Calculated properties

Si(100)-(2×1), with one H on each dimer atom, surface Si atom (bonded to H and 2 Si, and to O of the adsorbate; 0.1 Å above the adsorbate-free surface's top heavy atom) beside reacted acetic acid (inserted into a surface Si-Si bond), coverage 0.85 per nm² / PBEsol ΔSCF on r2SCAN+rVV10 geometries (remark: other products may be lower) / binding energy Eb of the silicon 2p3/2 level with respect to the vacuum level of the surface without adsorbates (calibrated to one measured line) 105.00 eV / binding energy offset of the silicon 2p3/2 photoemission peak from the substrate's own peak 1.01 eV
pristine (010) facet of Pnma NiSi (smallest lattice constant b), surface Si atom (bonded to 4 Ni and Si, and to Cl of the adsorbate; level with the adsorbate-free surface's top heavy atom) beside intact adsorbed AlCl3, coverage 0.89 per nm² / r2SCAN ΔSCF on r2SCAN+rVV10 geometries (remark: its lab check passed, but had no case like this; the thin slab distorts; the surface is metastable, as it has a lower form) / Si 2p3/2 XPS peak position on a Fermi-referenced binding-energy scale calibrated with one measured line 99.94 eV / binding energy offset of the silicon 2p3/2 photoemission peak from the substrate's own peak 0.37 eV / ΔBE_initial(Si 2p3/2) vs. substrate peak 0.33 eV / final-state contribution to the Si 2p3/2 core-level shift relative to the substrate peak 0.04 eV
amorphous SiO2 with 4.1 OH per nm², Si atom (in a molecule with no bond to the surface; bonded to 2 H and 2 N) of intact adsorbed SiH2(NEt2)2, coverage 0.69 per nm² / r2SCAN ΔSCF on r2SCAN+rVV10 geometries (remark: its lab check passed, but had no case like this; one small patch, and a learned potential made the glass; the surface is metastable, as it has a lower form) / binding energy Eb of the silicon 2p3/2 level with respect to the vacuum level of the surface without adsorbates (calibrated to one measured line) 106.30 eV / binding energy offset of the silicon 2p3/2 photoemission peak from the substrate's own peak -2.55 eV / ΔBE_initial(Si 2p3/2) vs. substrate peak -2.03 eV / final-state contribution to the Si 2p3/2 core-level shift relative to the substrate peak -0.52 eV
NH2- and NH-covered beta-phase Si3N4(0001) (6.0 and 6.0 per nm², respectively), Si atom (in H7HfIN3Si; bonded to 2 H, N and I) of the adsorbed product of the step Hf-N-H* + SiH2I2 → Hf-N-SiH2I* + HI (earlier: HfCl4 binds at N-H and loses Cl as HCl, then NH3 replaces the grafted group's Cl with NH2, releasing HCl (three times)), coverage 0.67 per nm² / r2SCAN ΔSCF on r2SCAN+rVV10 geometries (remark: its lab check passed, but had no case like this; the product may have lower forms) / binding energy Eb of the silicon 2p3/2 level with respect to the vacuum level of the surface without adsorbates (calibrated to one measured line) 104.98 eV / binding energy offset of the silicon 2p3/2 photoemission peak from the substrate's own peak 0.31 eV / ΔBE_initial(Si 2p3/2) vs. substrate peak 0.05 eV / final-state contribution to the Si 2p3/2 core-level shift relative to the substrate peak 0.26 eV
bare CoSi2(111), ending in a Si-Co-Si trilayer, surface Si atom (bonded to 3 Co and 3 Si, and to F of the adsorbate; 0.1 Å above the adsorbate-free surface's top heavy atom) beside reacted hexafluorobutadiene (split into C4F5 (on Co and Si) and F (on Si)), coverage 0.91 per nm² / r2SCAN ΔSCF on r2SCAN+rVV10 geometries (remark: its lab check passed, but had no case like this; other products may be lower) / Si 2p3/2 XPS peak position on a Fermi-referenced binding-energy scale calibrated with one measured line 99.83 eV / binding energy offset of the silicon 2p3/2 photoemission peak from the substrate's own peak 0.44 eV / ΔBE_initial(Si 2p3/2) vs. substrate peak 0.30 eV / final-state contribution to the Si 2p3/2 core-level shift relative to the substrate peak 0.14 eV
clean Ru(0001) surface, Si atom (in CH3Cl2Si; bonded to C and 2 Cl, and to Ru of the surface) of reacted SiMeCl3 (split into CH3Cl2Si (on Ru) and Cl (on Ru)), coverage 0.99 per nm² / RPBE ΔSCF on r2SCAN+rVV10 geometries (remark: its lab check passed, but had no case like this; other products may be lower) / Si 2p3/2 XPS peak position on a Fermi-referenced binding-energy scale calibrated with one measured line 100.82 eV